compound	case	theory	remark	energy with respect to 0.937 rock-salt MgO + 0.063 wurtzite ZnO [meV per formula unit]
NaCl-type MgO with 1 Zn substituted for Mg per 16 formula units	no external stress	LDA	not checked against measurements	10.5